| crystal | case | theory | remark | shift in N 1s core ionisation energy relative to nitrogen attached to 3 H in NH3 gas [eV] |
|---|---|---|---|---|
| α-cristobalite SiO2(101) surface with 4.9 single silanol groups per nm² | N atom (in Cl3H2MoN; bonded to 2 H and Mo) of the adsorbed product of the step O-MoCl4* + NH3 → O-MoCl3(NH2)* + HCl (earlier: MoCl5 binds at O-H and loses Cl as HCl), adsorbed at an areal density of 0.61/nm² | HSE06 ΔSCF on r2SCAN+rVV10 geometries | not checked against measurements; the product may have lower forms | -1.00 |